Crystal & Symmetry & System & Functional & Result \\
\hline
LaPt4Zn2Al & R-3m, #166 & (10-10) surface, film thickness 3.7 Å & PBEsol & WF 3.62 eV \\
Pt18Ge11As & Amm2, #38 & - & r2SCAN & cell parameter a 7.552 Å; unit-cell edge length b 10.56 Å; c-axis lattice parameter 12.24 Å \\